DFT results

Calculations on ordered LaSe0.5S1.5 [Pc, No. 7] with MACE-MPA-0 (machine-learned potential) yield a bulk modulus of 72 GPa.